Computed values

Crystal	System	Functional	Remark	Result
isolated neutral Ar–Au atom pair	state: lowest found, energy reference: free atoms	scalar-relativistic Hartree-Fock	not checked against measurements	interaction energy at a separation of 1.3 Å 44.81 eV; interaction energy at a separation of 1.4 Å 30.14 eV; interaction energy at a separation of 1.5 Å 20.30 eV; interaction energy at a separation of 1.6 Å 13.72 eV; interaction energy at a separation of 1.8 Å 6.432 eV; interaction energy at a separation of 2 Å 3.212 eV
isolated neutral O–Lu atom pair	state: lowest found, energy reference: free atoms	scalar-relativistic LDA	not checked against measurements	interaction energy at a separation of 0.5 Å 827.4 eV; interaction energy at a separation of 0.6 Å 449.9 eV; interaction energy at a separation of 0.7 Å 247.1 eV; interaction energy at a separation of 0.8 Å 136.3 eV; interaction energy at a separation of 0.9 Å 74.96 eV; interaction energy at a separation of 1 Å 40.63 eV
isolated neutral Se–Br atom pair	state: lowest found, energy reference: free atoms	scalar-relativistic LDA	not checked against measurements	interaction energy at a separation of 1.3 Å 38.01 eV; interaction energy at a separation of 1.4 Å 23.30 eV; interaction energy at a separation of 1.5 Å 13.44 eV; interaction energy at a separation of 1.6 Å 6.918 eV; interaction energy at a separation of 1.8 Å -0.077 eV; interaction energy at a separation of 2 Å -2.768 eV
isolated neutral C–Os atom pair	state: lowest found, energy reference: free atoms	scalar-relativistic PBE0	not checked against measurements	interaction energy at a separation of 0.5 Å 691.5 eV; interaction energy at a separation of 0.6 Å 382.4 eV; interaction energy at a separation of 0.7 Å 216.8 eV
an isolated pair of neutral Ni and Pt atoms	lowest electronic state found, relative to the separate atoms	scalar-relativistic Hartree-Fock	not checked against measurements; lacks spin-orbit coupling, which matters here	interaction energy at a separation of 1.6 Å 11.48 eV; interaction energy at a separation of 1.8 Å 4.372 eV; interaction energy at a separation of 2 Å 1.354 eV
isolated neutral Ta–Au atom pair	state: lowest found, energy reference: free atoms	scalar-relativistic r2SCAN	not checked against measurements; lacks spin-orbit coupling, which matters here	interaction energy at a separation of 1.8 Å 4.981 eV; interaction energy at a separation of 2 Å -0.231 eV; interaction energy at a separation of 2.2 Å -2.327 eV
isolated neutral Cd–Os atom pair	state: lowest found, energy reference: free atoms	scalar-relativistic ωB97M-V	not checked against measurements; lacks spin-orbit coupling, which matters here	interaction energy at a separation of 1.1 Å 175.2 eV; interaction energy at a separation of 1.2 Å 114.3 eV; interaction energy at a separation of 1.3 Å 75.24 eV; interaction energy at a separation of 1.4 Å 50.02 eV; interaction energy at a separation of 1.5 Å 33.47 eV; interaction energy at a separation of 1.6 Å 22.53 eV
isolated neutral Rh–Hf atom pair	state: lowest found, energy reference: free atoms	scalar-relativistic CCSD(T)	not checked against measurements	interaction energy at a separation of 1 Å 213.1 eV
isolated neutral Br–Bi atom pair	state: lowest found, energy reference: free atoms	scalar-relativistic CCSD(T)	not checked against measurements; lacks spin-orbit coupling, which matters here	interaction energy at a separation of 1.8 Å 8.538 eV; interaction energy at a separation of 2 Å 1.904 eV; interaction energy at a separation of 2.2 Å -1.067 eV; interaction energy at a separation of 2.4 Å -2.212 eV
isolated neutral Zr–Te atom pair	state: lowest found, energy reference: free atoms	scalar-relativistic ωB97M-V	not checked against measurements	interaction energy at a separation of 1.4 Å 54.07 eV; interaction energy at a separation of 1.5 Å 36.72 eV; interaction energy at a separation of 1.6 Å 24.46 eV; interaction energy at a separation of 1.8 Å 8.611 eV; interaction energy at a separation of 2 Å 0.935 eV; interaction energy at a separation of 2.2 Å -2.388 eV
isolated neutral Ta–Bi atom pair	state: lowest found, energy reference: free atoms	scalar-relativistic LDA	not checked against measurements	interaction energy at a separation of 0.45 Å 7950.1 eV; interaction energy at a separation of 0.5 Å 5524.2 eV; interaction energy at a separation of 0.6 Å 2847.7 eV; interaction energy at a separation of 0.7 Å 1583.9 eV; interaction energy at a separation of 0.8 Å 921.3 eV; interaction energy at a separation of 0.9 Å 556.4 eV
isolated neutral Be–Se atom pair	state: lowest found, energy reference: free atoms	scalar-relativistic PBE0	not checked against measurements	interaction energy at a separation of 0.1 Å 9496.0 eV; interaction energy at a separation of 0.125 Å 6585.1 eV; interaction energy at a separation of 0.15 Å 4762.0 eV; interaction energy at a separation of 0.2 Å 2711.4 eV; interaction energy at a separation of 0.25 Å 1693.3 eV; interaction energy at a separation of 0.3 Å 1141.3 eV
an isolated pair of neutral H atoms	lowest electronic state found, relative to the separate atoms	scalar-relativistic PBE0	not checked against measurements	interaction energy at a separation of 0.25 Å 15.70 eV; interaction energy at a separation of 0.3 Å 8.446 eV; interaction energy at a separation of 0.35 Å 3.827 eV; interaction energy at a separation of 0.4 Å 0.796 eV; interaction energy at a separation of 0.45 Å -1.220 eV; interaction energy at a separation of 0.5 Å -2.562 eV
isolated neutral P–Cs atom pair	state: lowest found, energy reference: free atoms	scalar-relativistic r2SCAN	not checked against measurements	interaction energy at a separation of 0.25 Å 8603.8 eV; interaction energy at a separation of 0.3 Å 5734.2 eV; interaction energy at a separation of 0.35 Å 3900.4 eV; interaction energy at a separation of 0.4 Å 2732.7 eV; interaction energy at a separation of 0.45 Å 1984.7 eV; interaction energy at a separation of 0.5 Å 1489.7 eV
an isolated pair of neutral Ca and Ni atoms	lowest electronic state found, relative to the separate atoms	scalar-relativistic MP2	not checked against measurements	interaction energy at a separation of 1.1 Å 35.65 eV
an isolated pair of neutral Ag and W atoms	lowest electronic state found, relative to the separate atoms	scalar-relativistic r2SCAN	not checked against measurements; lacks spin-orbit coupling, which matters here	interaction energy at a separation of 1.1 Å 155.9 eV; interaction energy at a separation of 1.2 Å 98.99 eV; interaction energy at a separation of 1.3 Å 63.47 eV; interaction energy at a separation of 1.4 Å 40.98 eV; interaction energy at a separation of 1.5 Å 26.24 eV; interaction energy at a separation of 1.6 Å 16.59 eV
isolated neutral Mo–I atom pair	state: lowest found, energy reference: free atoms	scalar-relativistic MP2	not checked against measurements	interaction energy at a separation of 1.4 Å 54.20 eV; interaction energy at a separation of 1.5 Å 35.51 eV; interaction energy at a separation of 1.6 Å 23.04 eV; interaction energy at a separation of 1.8 Å 8.447 eV; interaction energy at a separation of 2 Å 1.594 eV; interaction energy at a separation of 2.2 Å -1.463 eV
isolated neutral Cu–Os atom pair	state: lowest found, energy reference: free atoms	scalar-relativistic Hartree-Fock	not checked against measurements	interaction energy at a separation of 0.8 Å 426.8 eV; interaction energy at a separation of 0.9 Å 252.4 eV
isolated neutral Pd–Sn atom pair	state: lowest found, energy reference: free atoms	scalar-relativistic r2SCAN	not checked against measurements	interaction energy at a separation of 1.4 Å 43.42 eV; interaction energy at a separation of 1.5 Å 26.68 eV; interaction energy at a separation of 1.6 Å 15.74 eV; interaction energy at a separation of 1.8 Å 3.918 eV; interaction energy at a separation of 2 Å -0.837 eV; interaction energy at a separation of 2.2 Å -2.490 eV
isolated neutral S–Tc atom pair	state: lowest found, energy reference: free atoms	scalar-relativistic r2SCAN	not checked against measurements; r2SCAN's free Tc atom has a configuration that isn't the lowest in CCSD(T)	interaction energy at a separation of 1.5 Å 6.397 eV; interaction energy at a separation of 1.6 Å 2.112 eV; interaction energy at a separation of 1.8 Å -2.888 eV; interaction energy at a separation of 2 Å -4.568 eV
isolated neutral V–Ru atom pair	state: lowest found, energy reference: free atoms	scalar-relativistic CCSD(T)	not checked against measurements; less sure, as one determinant describes the pair poorly	interaction energy at a separation of 1.4 Å 5.776 eV; interaction energy at a separation of 1.6 Å -2.176 eV; interaction energy at a separation of 1.8 Å -3.762 eV
isolated neutral I–Tl atom pair	state: lowest found, energy reference: free atoms	scalar-relativistic PBE0	not checked against measurements	interaction energy at a separation of 0.4 Å 9113.2 eV; interaction energy at a separation of 0.45 Å 6400.9 eV; interaction energy at a separation of 0.5 Å 4655.8 eV; interaction energy at a separation of 0.6 Å 2621.3 eV; interaction energy at a separation of 0.7 Å 1527.1 eV; interaction energy at a separation of 0.8 Å 930.2 eV
isolated neutral Fe–Br atom pair	state: lowest found, energy reference: free atoms	scalar-relativistic ωB97M-V	not checked against measurements	interaction energy at a separation of 0.25 Å 9429.9 eV; interaction energy at a separation of 0.3 Å 6200.5 eV; interaction energy at a separation of 0.35 Å 4189.0 eV; interaction energy at a separation of 0.4 Å 2845.0 eV; interaction energy at a separation of 0.45 Å 2004.1 eV; interaction energy at a separation of 0.5 Å 1461.7 eV
isolated neutral Be–Ne atom pair	state: lowest found, energy reference: free atoms	scalar-relativistic LDA	not checked against measurements	interaction energy at a separation of 0.6 Å 80.16 eV; interaction energy at a separation of 0.7 Å 44.93 eV; interaction energy at a separation of 0.8 Å 25.35 eV; interaction energy at a separation of 0.9 Å 14.50 eV; interaction energy at a separation of 1 Å 8.494 eV; interaction energy at a separation of 1.1 Å 5.160 eV
isolated neutral Ag–Pt atom pair	state: lowest found, energy reference: free atoms	scalar-relativistic LDA	not checked against measurements; lacks spin-orbit coupling, which matters here	interaction energy at a separation of 1.1 Å 174.9 eV; interaction energy at a separation of 1.2 Å 111.8 eV; interaction energy at a separation of 1.3 Å 70.93 eV; interaction energy at a separation of 1.4 Å 44.45 eV; interaction energy at a separation of 1.5 Å 27.31 eV; interaction energy at a separation of 1.6 Å 16.16 eV
isolated Si⁰–Si⁰ atom pair	state: lowest found, energy reference: free atoms	scalar-relativistic CCSD(T)	not checked against measurements	interaction energy at a separation of 0.9 Å 75.95 eV; interaction energy at a separation of 1 Å 51.27 eV; interaction energy at a separation of 1.1 Å 34.90 eV; interaction energy at a separation of 1.2 Å 23.37 eV; interaction energy at a separation of 1.3 Å 15.00 eV; interaction energy at a separation of 1.4 Å 8.915 eV
isolated neutral V–W atom pair	state: lowest found, energy reference: free atoms	scalar-relativistic MP2	not checked against measurements; lacks spin-orbit coupling, which matters here; far from CCSD(T), as second order isn't enough	interaction energy at a separation of 1.2 Å 34.05 eV; interaction energy at a separation of 1.3 Å 14.82 eV; interaction energy at a separation of 1.4 Å 3.096 eV; interaction energy at a separation of 1.5 Å -3.959 eV; interaction energy at a separation of 1.6 Å -7.948 eV
isolated neutral Sr–Cd atom pair	state: lowest found, energy reference: free atoms	scalar-relativistic PBE0	not checked against measurements	interaction energy at a separation of 0.7 Å 918.0 eV; interaction energy at a separation of 0.8 Å 555.6 eV; interaction energy at a separation of 0.9 Å 338.6 eV; interaction energy at a separation of 1 Å 212.8 eV; interaction energy at a separation of 1.1 Å 138.3 eV; interaction energy at a separation of 1.2 Å 92.37 eV
isolated neutral Y–W atom pair	state: lowest found, energy reference: free atoms	scalar-relativistic MP2	not checked against measurements	interaction energy at a separation of 0.6 Å 1745.1 eV; interaction energy at a separation of 0.7 Å 991.4 eV; interaction energy at a separation of 0.8 Å 591.5 eV; interaction energy at a separation of 0.9 Å 359.2 eV; interaction energy at a separation of 1 Å 220.0 eV
isolated neutral Mg–W atom pair	state: lowest found, energy reference: free atoms	scalar-relativistic LDA	not checked against measurements; lacks spin-orbit coupling, which matters here	interaction energy at a separation of 2.6 Å -1.133 eV
isolated neutral Li–In atom pair	state: lowest found, energy reference: free atoms	scalar-relativistic r2SCAN	not checked against measurements	interaction energy at a separation of 0.35 Å 863.0 eV; interaction energy at a separation of 0.4 Å 609.6 eV; interaction energy at a separation of 0.45 Å 444.2 eV; interaction energy at a separation of 0.5 Å 333.2 eV; interaction energy at a separation of 0.6 Å 200.3 eV; interaction energy at a separation of 0.7 Å 125.5 eV
isolated neutral Re–Au atom pair	state: lowest found, energy reference: free atoms	scalar-relativistic CCSD(T)	not checked against measurements; lacks spin-orbit coupling, which matters here; less sure, as one determinant describes the pair poorly	interaction energy at a separation of 1.8 Å 8.171 eV